Task: estimate the r2SCAN+rVV10 result for ScBiSe3 (space group P2/m, monoclinic).
Answer: magnetic moment 0.00 μB/atom

Q: What does r2SCAN+rVV10 give for Tl2Se (space group P31m, trigonal)?
A: The shear modulus is 9 GPa and the Young's modulus is 24 GPa.

Task: estimate the DFT (r2SCAN) result for AlGe2 (space group P4_2/ncm, tetragonal).
Answer: formation energy 0.19 eV/atom

Task: estimate the DFT (r2SCAN) result for Ru3SnSr4O12 (space group P2_1/c, monoclinic).
Answer: formation energy -2.14 eV/atom

Q: What does DFT (r2SCAN) give for ZrTi3Mo2 (space group Cmmm)?
A: The density is 6.83 g/cm³, the energy above competing phases is 97 meV/atom, the cohesive energy is 5.16 eV/atom and the states at Fermi level is 1.22 per eV per atom.

Q: What does the learned potential PET-MAD, at its own relaxed structure and not DFT's give for Pb2Pd3K (space group P6mm, hexagonal)?
A: The volume by a learned potential is 23.08 Å³ per atom, the formation energy by a learned potential is -0.289 eV per atom and the energy above rivals by a learned potential is 50 meV per atom.

Q: What does hybrid DFT (HSE06) give for Na15Lu15Cd2O32 (space group C2)?
A: The volume is 12.9 Å³/atom.

Q: What does r2SCAN+U give for CrTlF3 (space group C222_1, orthorhombic)?
A: The magnetic moment is 0.00 μB/atom.

Task: estimate the DFT (r2SCAN) result for LiMgSbO4 (space group Imma).
Answer: volume 11.3 Å³/atom

Q: What does r2SCANh give for Cd2MgTeO6 (space group R3, rhombohedral)?
A: The magnetic moment is 0.00 μB/atom.

Task: estimate the DFT (r2SCAN) result for Ta3Ac2Rb3O12 (space group R3, rhombohedral).
Answer: density 7.84 g/cm³, energy above competing phases 67 meV/atom and cohesive energy 6.38 eV/atom

Task: estimate the HSEsol result for CaAl2Si2-type Mg2BaAs2.
Answer: volume 26.3 Å³/atom